monoclinic Sn$_{3}$Co$_{2}$Te$_{3}$ in P2$_{1}$/c | r2SCAN+rVV10 | average volume per atom 23.6 Å³/atom